SrMgGaAl2 (Imm2) was studied in r2SCAN meta-GGA, where its Ga–Al nearest-neighbor distance equals 2.56 angstrom, its Mg–Ga nearest-neighbor distance equals 2.72 angstrom and its Sr–Ga nearest-neighbor distance equals 3.38 angstrom.
HfCo4Pd (F-43m) was studied in r2SCAN meta-GGA, where its first-neighbor distance r(Co–Co) equals 2.39 angstrom, its Co–Pd nearest-neighbor distance equals 2.81 angstrom and its Hf–Co nearest-neighbor distance equals 2.81 angstrom.
C10H13BrO4S (P-1) was studied in r2SCAN+rVV10, where its C–H nearest-neighbor distance equals 1.08 angstrom, its C–O nearest-neighbor distance equals 1.20 angstrom, its first-neighbor distance r(C–C) equals 1.34 angstrom, its O–S nearest-neighbor distance equals 1.45 angstrom and its C–Br nearest-neighbor distance equals 2.00 angstrom.
Mo2NbTa (P4/mmm, tetragonal) was studied in r2SCAN meta-GGA, where its Nb–Mo nearest-neighbor distance equals 2.79 angstrom and its Ta–Mo nearest-neighbor distance equals 2.79 angstrom.
Within r2SCAN meta-GGA, IrCu2Zn5 (I4/mmm) is found to have a Cu–Zn nearest-neighbor distance of 2.52 angstrom, an Ir–Zn nearest-neighbor distance of 2.66 angstrom and a first-neighbor distance r(Zn–Zn) of 2.66 angstrom.
Within r2SCAN+rVV10, YBaLiTe3 (Cmcm, orthorhombic) is found to have a Li–Te nearest-neighbor distance of 2.72 angstrom, an Y–Te nearest-neighbor distance of 3.06 angstrom and a Ba–Te nearest-neighbor distance of 3.47 angstrom.
Within r2SCAN meta-GGA, Ga2TiZr2 (Immm, orthorhombic) is found to have a first-neighbor distance r(Ga–Ga) of 2.47 angstrom, a Ti–Ga nearest-neighbor distance of 2.58 angstrom and a Zr–Ga nearest-neighbor distance of 2.90 angstrom.
Within r2SCAN meta-GGA, MnFeS3 (P21/m) is found to have a Fe–S nearest-neighbor distance of 2.31 angstrom and a Mn–S nearest-neighbor distance of 2.33 angstrom.